DFT results

Compound  Symmetry  System  measured  Method  Remark  Result
Ge3 Mo1 Si3 W2  #5  -  -  DFT-PBE  -  mass per unit volume 9.745 g cm⁻³; mean nearest-neighbour (NN) spacing 2.620 Å; lattice parameter along the a axis 4.727 Å; cell parameter along the b axis 8.197 Å; cell parameter along the c axis 6.735 Å; ∠(a, c) of the conventional cell 90.05 °
Co  #225  (111) facet, thickness t = 15.9 Å  Co (fcc, Fm-3m): work function 5 eV  DFT-PBE  doubtful  vacuum work function 5.2 eV
In1 S4 Sb1 Tl2  #121  -  -  DFT-PBE  doubtful  electron effective mass m* 0.42 m0
Cu5AuSn2  Amm2  -  -  DFT-r2SCAN  -  DOS near EF (about ±0.4 eV) 0.259 states/eV per atom
Fe1 Ni1  #12  (100) facet, thickness t = 8.1 Å  -  DFT-r2SCAN  doubtful: it includes the strain energy of another functional's geometry  specific surface energy 2.1 J m-2
As7 Ga5 In2  #1  neutral In_As center (site 2 of 7), vs. pure elements, 28 atoms/cell  -  revPBE  doubtful: it includes the strain energy of another functional's geometry  defect formation enthalpy ΔHf 2.2 eV
L10 NiCu  -  (110) facet, thickness t = 13.8 Å  -  DFT-r2SCAN  -  vacuum work function 4.9 eV
Hg  P63/mmc  (11-20) surface, 6.5 Å film  -  r²SCAN+D3(BJ)-ATM  -  electron affinity (EA) 4.4 eV
Cd1 Mg3 S3 Se3 Zn2  #157  -  -  SevenNet-0 (machine-learned potential)  -  incompressibility 50 GPa
Ag2 Cd1 Li1  #123  (110) facet, thickness t = 6.8 Å  -  DFT-PBEsol  -  calculated Eg 0.0 eV
Fe1 Ni1 Pt1  #156  -  -  PET-OMat-S (machine-learned potential)  without LO-TO splitting  top zone-centre optical mode 278 cm⁻¹
β-Si3N4  P63/m  (0001) surface, 4.4 Å film  Si3N4 (phase not stated): mean surface energy 1.8 J/m² (powder, clean, not oxidised)  PET-OMAD-S (machine-learned potential)  -  specific surface energy 3.0 J m-2
Ge1 Mg1 O6 Si2  #146  -  -  rev-vdW-DF2  -  formation energy per atom -2.5 eV/atom
zinc-blende InSb  -  (110) facet, thickness t = 9.2 Å  -  DFT-PBE  doubtful: it includes the strain energy of another functional's geometry  specific surface energy 0.3 J m-2
C1 Mo1 Ti1  #156  neutral Ti_i center, 27-atom supercell  -  LAK  -  DOS near EF (about ±0.4 eV) 0.423 states/eV per atom
Al2 Co1 Ru1  #123  (110) facet, thickness t = 10.3 Å  -  DFT-PBEsol  -  vacuum work function 4.9 eV